Computed values

Formula; Space group; System; Method; Calculated bandgap [eV]
Au5Zn3; P4/mmm; at 20 gigapascals; r²SCAN; 0.00